Computed values

A neutral S vacancy in MgZnS2 (I-42d) (32-atom cell, from the pure elements) was studied in PBEsol, where its E_f equals 3.9 eV.
A neutral vacant Se site (Va_Se) (site 2 of 3) in trigonal Mg1 S5 Se3 Zn7 (#156) (48-atom simulation cell, with respect to the elemental phases) was studied in PBEsol, where its E_f equals 3.0 eV.
A neutral vacant Ni site (Va_Ni) in orthorhombic Ni1 Pd1 Pt1 Sc1 (#47) (32-atom simulation cell, with respect to the elemental phases) was studied in N12 (remark: doubtful: it includes the strain energy of another functional's geometry), where its E_f equals 1.5 eV.
A neutral vacant Sc site (Va_Sc) in monoclinic La1 Mg9 Sc2 (#12) (36-atom simulation cell, with respect to the elemental phases) was studied in r²SCAN+SOC (remark: doubtful: it includes the strain energy of another functional's geometry), where its E_f equals 1.8 eV.
A neutral I-on-Au antisite in Ba2AuO2I (R-3m) (24-atom cell, from the pure elements) was studied in PBEsol, where its E_f equals -0.8 eV.
Within r2SCAN, a neutral vacant Al site (Va_Al) (site 4 of 5) in rhombohedral Al9 Cu4 Pt2 (#146) (30-atom simulation cell, with respect to the elemental phases) is found to have an E_f of 1.2 eV.
Within PET-OMAD-S (machine-learned potential), neutral antisite Ti on the Hf sublattice (Ti_Hf) in tetragonal Al1 Hf1 In1 Ti1 (#99) (32-atom simulation cell, with respect to the elemental phases) is found to have an E_f of 0.0 eV.
Within LDA, a neutral vacant Zn site (Va_Zn) (site 4 of 5) in tetragonal Al1 Sr2 Zn7 (#115) (30-atom simulation cell, with respect to the elemental phases) (remark: doubtful: it includes the strain energy of another functional's geometry) is found to have an E_f of 1.2 eV.